Calculated properties

- (110) AlNb₂Ru₃ surface (P4/mmm, tetragonal), 8.8 Å thin film: r²SCAN+D3(BJ)+SOC vacuum work function 4.47 eV
- AgBa₂Sr (R3m, rhombohedral), neutral missing Sr atom, simulation box of 28 atoms: HSE06 DOS near E_F (about ±0.4 eV) 1.055 states/eV per atom
- (010) AgInSeTe surface (Cc, monoclinic), 4.4 Å thin film: r²SCAN electron affinity χ 3.79 eV
- Co₂In₄Sc₃ (P6̄, hexagonal), Rh-on-Co substitution (6-fold site), on 1 of 6 sublattice sites: rVV10 DOS near E_F (about ±0.4 eV) 0.605 states/eV per atom, DOS spin polarization near E_F -9.93 %, total spin moment m_s of the cell 1.72 Bohr magnetons, maximum spin magnetic moment on a single atom 0.702 Bohr magnetons
- InSn₅, (010) film, ~14 Å slab cut parallel to the {110} planes of the tetragonal parent structure: HSE06 DOS near E_F (about ±0.2 eV) 0.366 states/eV per atom
- GaIn₅S₃Se₃ (Cm, monoclinic), sheet, 1-layer: r²SCAN+D3(BJ)-ATM electron affinity χ 4.29 eV
- Hf₅N₆Ti (P6̄m2, hexagonal), Nb-on-Hf substitution (site 3 of 3), on 1 of 20 sublattice sites: HSE06 ΔE_sub 1.10 eV
- NiS₂ (Pnnm, orthorhombic): HSE06 theoretical band-gap energy 0.00 eV [measured: NiS2 (vaesite, Pa-3): band gap = 0.27 eV (300 K, approximate value)]
- Ta5S8, W substituting for Ta (site 1 of 3) in a sheet, 1 in 10: vdW-DF2 vacuum work function 6.09 eV
- CaIrPtSn₄Sr (Amm2, orthorhombic): PBEsol polycrystalline longitudinal sound velocity 3.636 km/s, polycrystalline shear wave velocity 1.977 km/s, elastic Debye temperature θ_D 230.8 K
- MgSn₂ (R32, rhombohedral), In-on-Mg substitution, on 1 of 8 sublattice sites: LDA (remark: doubtful: it includes the strain energy of another functional's geometry) ΔE_sub 0.11 eV
- CSe₂Y₄ (Cmmm, orthorhombic): r²SCAN DOS near E_F (about ±0.4 eV) 0.536 states/eV per atom